1. non-crystalline HfO₂ bearing 6.7 OH nm⁻², then with Br in place of OH at 0.8 nm⁻², recoil ejection of Br from the surface, T = 0 K, cell area A = 1.19 nm², E_recoil = 5.808 eV, outward and ⊥ surface, outermost Br bound to 1 surface Hf, single trajectory: r²SCAN molecular dynamics (remark: a learned potential made the glass) greatest force pulling the Br back 1.54 eV/Å, rise of the Br at the greatest force 0.81 Å, angle of its flight from the normal (as the Br comes clear) 7 degrees, kinetic energy of its lateral motion (as the Br comes clear) 0.03 eV, kinetic energy of the slab (as the Br comes clear) 0.08 eV, largest displacement in the slab (as the Br comes clear) 0.50 Å
2. a-InGaZnO₄ model prepared by cooling at 3 K/ps, nearest metal to an H on metal at an O vacancy holding two H (charge 0): DFT-r2SCAN (remark: such values missed their lab check, which had only other elements; a learned potential made the glass; some sites include a lasting rearrangement of the glass) size of the quadrupole coupling C_Q of ¹¹⁵In (mean over 7 sites where that is In) 310 MHz, size of the quadrupole coupling C_Q of ¹¹⁵In (lowest of 7 sites where that is In) 155 MHz, size of the quadrupole coupling C_Q of ¹¹⁵In (highest of 7 sites where that is In) 401 MHz, scatter (1σ) of the size of the quadrupole coupling C_Q of ¹¹⁵In (over 7 sites where that is In) 91 MHz
3. reaction in which Br₂ in water oxidizes the indium–phosphorus bond of the InP model cluster In(OH)₂(H₂O)-PH₂, with 3 extra water molecules treated explicitly, 1 mol L⁻¹ etchant, oxidation via a multistep mechanism: PBE0-D3(BJ)/SMD//B3LYP-D4 (remark: this method missed its lab check; the change with temperature is unreliable; rough, as its top isn't a saddle; the metal has fewer neighbors than in many solids, so may react far more easily than its film; the metal may hold too few waters; ωB97M-V's barriers on metals are below measured ones) log10 of the Eyring rate per bond in s⁻¹ (80 °C, 1 mol/L of etchant) 9.4
4. Zr interstitial in a-Ni₆₀Nb₄₀, inserted into the largest voids, then relaxed, average over sites: DFT-r2SCAN (remark: a learned potential made the glass) Bader charge of Zr (at rest) 1.32 e, Bader volume of Zr (at rest) 13.8 Å³, magnetic moment of Zr (at rest) 0 μB, distance from Zr to its nearest atom (at rest) 2.49 Å